Calculated properties

[DFT-r2SCAN] tetragonal barium strontium titanium oxide Ba₂SrTi₂O₇ [I4/mmm]: heat of formation = -3.3 eV/atom